Simulation summary

Calculations on Ba$_{2}$Mg$_{4}$InGa$_{3}$ in P$\bar{4}$m2 with MGGAC yield a DOS within ~0.4 eV of E$_{F}$ of 0.584 states/eV per atom.
With GGA-PBEsol, we obtain for a neutral Sn-on-Ti antisite in TiNbZnSn in Pmmm (32-atom cell) a DOS within ~0.4 eV of E$_{F}$ of 0.522 states/eV per atom.
Calculations on neutral B$_{\mathrm{i}}$ in UCu$_{4}$Al$_{8}$ in I4/mmm (26-atom cell) with GGA-PBEsol yield a DOS within ~0.4 eV of E$_{F}$ of 0.691 states/eV per atom, an electron spin polarization in an energy window around E$_{F}$ of 43.23 %, a total spin moment per cell of 4.199 μ_B and a maximum atom-resolved spin moment of 1.565 μ_B.
Calculations on neutral In$_{\mathrm{Mg}}$ (next to 1 Ga, 7 In and 4 Mg) in Mg$_{4}$In$_{3}$Ga$_{2}$ in C2/m (36-atom cell) with HSEsol yield a DOS within ~0.4 eV of E$_{F}$ of 0.332 states/eV per atom.